α-Ge, Bi_Ge–C_Ge center, at the measured lattice, charge 0, spin 1/2, about C3v symmetry, nucleus: Ge with 3 Ge at 2.43 Å and 1 Bi at 2.72 Å, 4.47 Å from the atom with the most spin, mean of 3 alike | DD-PBE0 on HSE06 geometries (remark: the isotropic part lacks core polarization) | isotropic ⁷³Ge hyperfine coupling a: -15.5 MHz | axial ⁷³Ge hyperfine coupling b (A∥ = a + 2b): -3.27 MHz
alpha-quartz GeO2 (P3121), N_O–N_O center, charge +1, spin 1/2, about C1 symmetry, nucleus: Ge with 3 O at 1.71 to 1.74 Å and 1 N at 1.92 Å, 2.72 Å from the atom with the most spin | DD-PBE0 on HSE06 geometries (remark: the isotropic part lacks core polarization) | isotropic ⁷³Ge hyperfine coupling a: 7.93 MHz | axial ⁷³Ge hyperfine coupling b (A∥ = a + 2b): 0.42 MHz